First-principles data

orthorhombic Ag2CdSnSe3Te [Ama2]
functional: HSE06
remark: doubtful: it includes the strain energy of another functional's geometry
energy relative to the Cm order: 62.88 meV/atom

In3AlAs4 [Pm], P1 order with 42% unlike pairs
functional: MACE-MPA-0 (machine-learned potential)
energy relative to the Cm order: -2.263 meV/atom

CaNbVO6 [P-1], P-1 order with 67% unlike pairs
functional: PBEsol+U
remark: doubtful: it includes the strain energy of another functional's geometry
energy relative to the Cm order: -4.583 meV/atom

triclinic PtPdSe3S [P1]
functional: MACE-MPA-0 (machine-learned potential)
remark: doubtful: it includes the strain energy of another functional's geometry
energy relative to the Cm order: 1.950 meV/atom

triclinic Ta3WB4 [P-1]
functional: LDA
remark: doubtful: it includes the strain energy of another functional's geometry
energy relative to the Cm order: 2.313 meV/atom

triclinic Sb4O2S2TeSe [P-1], P-1 order with 67% unlike pairs
functional: r²SCAN+D4
remark: doubtful: it includes the strain energy of another functional's geometry
energy relative to the Cm order: 2.187 meV/atom

Ge4SeS3 [P1]
functional: HSE06
remark: doubtful: it includes the strain energy of another functional's geometry
energy relative to the Cm order: -0.304 meV/atom

Ge2Bi2Te5 [P1], P1 order with 56% unlike pairs
functional: HSE06
energy relative to the Cm order: -0.052 meV/atom

triclinic Bi6Se4S2Te3 [P-1]
functional: TM
remark: doubtful: it includes the strain energy of another functional's geometry
energy relative to the Cm order: 0.323 meV/atom

monoclinic Ag2CdGeS3Te [Pm]
functional: vdW-DF2
remark: doubtful: it includes the strain energy of another functional's geometry
energy relative to the Cm order: -1.704 meV/atom

TaV3B4 [Cm], Imm2 order
functional: RPA@r²SCAN
energy relative to the Cm order: 0.996 meV/atom

monoclinic MoW3Rh8 [Pm]
functional: BEEF-vdW
remark: doubtful: it includes the strain energy of another functional's geometry
energy relative to the Cm order: -0.140 meV/atom

triclinic AlGa3TeSeS2 [P1], P1 order with 50% unlike pairs
functional: BEEF-vdW
remark: doubtful: it includes the strain energy of another functional's geometry
energy relative to the Cm order: 13.60 meV/atom

monoclinic HfZr3Si8 [Cm], Imm2 order
functional: HSE06
remark: doubtful: it includes the strain energy of another functional's geometry
energy relative to the Cm order: 0.018 meV/atom

triclinic NaLi3O4 [P1], P1 order
functional: RPA@r²SCAN
remark: doubtful: it includes the strain energy of another functional's geometry
energy relative to the Cm order: -25.24 meV/atom